Computed values

Calculations on C3IN in P2_1/m, monoclinic (under an applied pressure of 3 GPa) with LDA+SOC yield a lowest optical-branch frequency at the BZ center (negative for an imaginary mode) of 53.38 1/cm.